First-principles data

Q: What does evGW0@r²SCAN give for a Nb substitutional on Mn (NbMn) in MnCl$_{2}$Br$_{2}$ (P$\bar{1}$) (substituted fraction x = 1/6)?
A: The calculated widest gap near the Fermi level is 2.050 eV and the calculated gap between filled and empty levels is 2.050 eV.

Q: What does hybrid DFT (HSE06) give for a neutral F-site vacancy ($\mathrm{v_{F}}$) in MgMnVP$_{2}$O$_{8}$F$_{2}$ (P$\bar{1}$) (30-atom host supercell)?
A: The calculated gap between filled and empty levels is 1.212 eV, the net spin moment of the cell is 13 μB and the largest spin moment on one atom is 4.549 μB.

Task: estimate the DFT (r2SCAN) result for a (100)-oriented Y$_{4}$CS$_{3}$ surface (I4/mmm) (slab thickness = 13.4 Å).
Answer: mean distance to the nearest neighbour 2.566 Å, distance between the film's outermost nuclei 11.26 Å and shortest distance between two atoms 2.366 Å

Task: estimate the SevenNet-0 (machine-learned potential) result for Ti$_{2}$NbGe$_{2}$ (P4/mbm).
Answer: lowest optical phonon at the zone centre (negative if imaginary) 56.78 cm⁻¹

Task: estimate the DFT (r2SCAN) result for a neutral Si-site vacancy (VSi) (site 8 of 8) in HfZrTi$_{2}$Si$_{8}$ (Pm) (24-atom host supercell).
Answer: density of states within about 0.4 eV of the Fermi level 0.295 states/eV per atom

Q: What does PET-OMat-S (machine-learned potential) give for neutral antisite Ni on the Ti sublattice (NiTi) in TiNi$_{5}$Si (P4/mmm) (pure-element reservoirs, 28-atom supercell)?
A: The formation energy is 2.32 eV.

Task: estimate the SG4 result for an Au substitutional on Ru (AuRu) in SrRu$_{2}$GeAs (I4mm) (substituted fraction x = 1/10).
Answer: density of states within about 0.4 eV of the Fermi level 0.404 states/eV per atom

Task: estimate the hybrid DFT (HSE06) result for a slab model of the (110) surface of FePd$_{2}$Zn (around 8 angstroms thick, outermost zinc swapped out for gallium).
Answer: magnetic moment 0.90 μB/atom